First-principles data

Compound, Symmetry, System, Theory, Remark, Result
Co3MnHf2, "R-3m, #166", biaxially strained by -1% in the (0001) plane, r2SCAN, -, net magnetic moment 0.90 μB per atom
PdCoNi2Ge2, P-6m2, -, MS-B86bl, -, theoretical band gap 0.00 eV
Sn6SiC, "P3m1, #156", -, r2SCAN, -, density of states within about 0.2 eV of the Fermi level 0.237 states/eV per atom
Sn2BiScPb2O9, "Cmmm, #65", -, PBEsol, -, median energy of the optical transitions 5.311 eV
Fe3C2, "Cmcm, #63", -, LDA, -, density of states within about 0.2 eV of the Fermi level 0.667 states/eV per atom; spin polarisation near the Fermi level -50.65 %; largest spin moment on one atom 1.631 μB
Cs2TaBr4I2, I4/mmm, -, r²SCAN-L, -, theoretical band gap 0.00 eV
Ru3CoW, "Cm, #8", "[001] axis strained by +1%, remaining dimensions unchanged", r2SCAN, -, "density of states within about 0.2 eV of the Fermi level 0.951 states/eV per atom; energy relative to the unstrained cell 1.885 meV/atom; uniaxial stress, positive in tension 4.728 GPa"
C20H8Br2Mn2O8S2, "P-1, #2", -, HSE06, -, theoretical smallest direct gap 3.166 eV
β-H2NiO2, -, -, LDA, -, net magnetic moment 0.40 μB per atom
InGaAl5N7, R3m, -, LDA, -, hole mass (harmonic mean over directions) 0.741 m_e
Zn3CoLa, "Pm-3m, #221", -, SevenNet-l3i5 (machine-learned potential), -, shear modulus (Hill average) 30.47 GPa; Young's modulus (Hill average) 81.32 GPa; elastic constant C11 187.3 GPa; elastic constant C12 29.22 GPa; elastic constant C44 14.03 GPa; Poisson's ratio (Hill average) 0.335
W3N, P6322, -, r2SCAN, -, density 17.67 g/cm³; mean distance to the nearest neighbour 2.098 Å; lattice constant a 5.088 Å; lattice constant c 4.740 Å; mean distance from the W site to its 2 nearest neighbours 2.098 Å
Rh2Pd3, R-3m, -, LDA, -, theoretical band gap 0.00 eV
GaCoFe, "I4mm, #107", -, SevenNet-0 (machine-learned potential), doubtful: it relaxed to a cell whose proportions differ from the given one's by over 8%, elastic constant C44 66.68 GPa; Poisson's ratio (Hill average) 0.380; longitudinal speed of sound in a polycrystal 4.798 km/s; transverse speed of sound in a polycrystal 2.112 km/s; elastic Debye temperature 309.0 K
InFe2Ti, "P4/mmm, #123", FM configuration, LDA, -, net magnetic moment 0.19 μB per atom
Sn2CuNi8In, "P3m1, #156", -, r2SCAN, -, volume 12.7 Å³ per atom
C17H22B10, P-1, at 1 GPa, r²SCAN+D3(BJ), -, lowest optical phonon at the zone centre (negative if imaginary) 52.14 cm⁻¹
Co2Cu5Ni5, C2/m, -, HSE06, -, theoretical band gap 0.00 eV
PbZn2Se4, "I-42m, #121", -, PBEsol, "doubtful: differences from other cells or methods may come from unequal k-meshes, smearings or other settings", elastic constant C44 22.28 GPa
PtFe2, "Fd-3m, #227", ↑↑↓↓ spin order, PBEsol, -, largest spin moment on one atom 2.105 μB
IrLaBa2O6, "C2/m, #12", biaxially strained by -0.5% in the (001) plane, HSE06, -, net magnetic moment 0.20 μB per atom
Mn4Pt3, "R3, #146", pressurized to 20 GPa, r2SCAN, not the ground state, density of states within about 0.2 eV of the Fermi level 0.668 states/eV per atom; spin polarisation near the Fermi level -12.67 %; largest spin moment on one atom 3.858 μB
GeSiC, Ima2, -, r2SCAN, -, longest distance from Si to its first shell of neighbours 1.921 Å
HfTiRhAg3, P4mm, -, LDA, -, net magnetic moment 0.07 μB per atom
PtCo4Nb, "F-43m, #216", -, r2SCAN, doubtful, bulk modulus 224 GPa
Cu2BaSiTe4, "I222, #23", -, r2SCAN, -, onset of strong absorption (10 per μm) 2.147 eV; reflectance at 589 nm 30.23 %; refractive index at 589 nm 3.379; extinction coefficient at 589 nm 0.444; refractive index at 193 nm 1.512; extinction coefficient at 193 nm 2.042
Ru2Bi3ScO9, "C2/m, #12", -, PBEsol, -, net magnetic moment 0.13 μB per atom
Al2CuCoRu2Ti2, "P-4m2, #115", "P-4m2-ordered, unlike-pair fraction 67%", AM05, doubtful: it includes the strain energy of another functional's geometry, energy relative to the P-4m2 order with 100% unlike pairs -22.84 meV/atom
RuMg2H6, "Fm-3m, #225", "ε_[111] = -2%, uniaxial", MACE-MPA-0 (machine-learned potential), -, "energy relative to the unstrained cell 1.525 meV/atom; uniaxial stress, positive in tension -2.973 GPa"
CrMgRbCl6, "P312, #149", ferromagnetic (10-10) sheets with alternating magnetization, PBEsol, -, net magnetic moment 0.00 μB per atom
Y2FeCoGe4, C2, +2.25% biaxial strain in the (001) plane, HSE06, -, theoretical band gap 0.00 eV
Ga2V, "P6_222, #180", -, HSE06, -, theoretical band gap 0.00 eV